{"formula": "Al2Pt3Sr", "sg": "P6/mmm", "xc": "PBEsol + Boltzmann transport", "remark": "the same calculation in r2SCAN missed its lab check; the lattice has imaginary phonons at 295 K in one or more functionals", "a-axis phonon-limited resistivity at 373 K [μΩ-cm]": 34.2, "electron-phonon resistivity at 373 K along [001] [μΩ-cm]": 6.47, "phonon-limited electrical resistivity at 373 K, averaged over directions [μΩ-cm]": 14.1}
{"formula": "Ga3Ni2", "sg": "P-3m1", "xc": "RPBE + Boltzmann transport", "remark": "the same calculation in r2SCAN missed its lab check", "a-axis phonon-limited resistivity at 373 K [μΩ-cm]": 10.2, "electron-phonon resistivity at 373 K along [001] [μΩ-cm]": 15.4, "phonon-limited electrical resistivity at 373 K, averaged over directions [μΩ-cm]": 11.5}
{"formula": "LuSi", "sg": "Cmcm", "xc": "PBEsol + Boltzmann transport", "remark": "the same calculation in r2SCAN missed its lab check", "a-axis phonon-limited resistivity at 373 K [μΩ-cm]": 63.6, "b-axis phonon-limited resistivity at 373 K [μΩ-cm]": 38.7, "electron-phonon resistivity at 373 K along [001] [μΩ-cm]": 11.9, "phonon-limited electrical resistivity at 373 K, averaged over directions [μΩ-cm]": 23.9}
{"formula": "CaCu5-type Cu5Sr", "sg": "P6/mmm", "xc": "RPBE + Boltzmann transport", "remark": "the same calculation in r2SCAN missed its lab check", "a-axis phonon-limited resistivity at 373 K [μΩ-cm]": 16.8, "electron-phonon resistivity at 373 K along [001] [μΩ-cm]": 7.54, "phonon-limited electrical resistivity at 373 K, averaged over directions [μΩ-cm]": 11.9}